When the reaction H* + H* → H2(g) (recombinative desorption) at two bonded surface atoms (Si-H and Si-H) on H-covered Si(110) (lateral cell area of 1.25 nm²) is calculated with transition-state theory on HSE06-D3(BJ)//r2SCAN+rVV10 with a CCSD(T) cluster correction (remark: r2SCAN+rVV10 missed its lab check on barriers), the lg(k/s⁻¹) at 400 °C is -9.0, the lg(k/s⁻¹) at 600 °C is -3.8, the lg(k/s⁻¹) at 800 °C is -0.6 and the lg(k/s⁻¹) at 1000 °C is 1.7.
When the reaction AsH* → As* + H* (decomposition of an adsorbed fragment; the group's H moves to a surface Ge atom that is two bonds from its site) bridging the two atoms of one dimer (Ge and Ge) on otherwise clean Si(001)-2×1, with its top layer of Ge (lateral cell size 2.36 nm²) is calculated with transition-state theory on HSE06-D3(BJ)//r2SCAN+rVV10 (remark: r2SCAN+rVV10 missed its lab check on barriers), the log₁₀[k(400 °C)/s⁻¹] for the barrier-crossing step is 3.4, the log₁₀[k(600 °C)/s⁻¹] for the barrier-crossing step is 5.6, the log₁₀[k(800 °C)/s⁻¹] for the barrier-crossing step is 7.0 and the log₁₀[k(1000 °C)/s⁻¹] for the barrier-crossing step is 7.9.
We ran transition-state theory on RPBE//r2SCAN+rVV10 on the etch step (*O)3SiF + HF(g) + HF(g) → (*O)2SiF2 + *OH + HF(g) (HF breaking the Si-O back bond, with a second HF as the proton's relay) on amorphous SiO2 with a surface concentration of 1.4 free –OH sites/nm² (attack on the 1.66 Å bond of the Si with pre-reaction bonds to F (1.58 Å) and O (1.62, 1.64, 1.66 Å), in a cell of 1.45 nm²) (remark: r2SCAN+rVV10 missed its lab check on barriers; a lower adsorbed state, with the proton already passed, may exist; one patch of a glass that a learned potential made; one site of one small amorphous model; the surface is metastable, as it has a lower form) and found that its decadic logarithm of the barrier-crossing rate constant in s⁻¹ from the adsorbed state at 25 °C is -5.4, its decadic logarithm of the barrier-crossing rate constant in s⁻¹ from the adsorbed state at 250 °C is 2.4 and its decadic logarithm of the barrier-crossing rate constant in s⁻¹ from the adsorbed state at 600 °C is 6.5.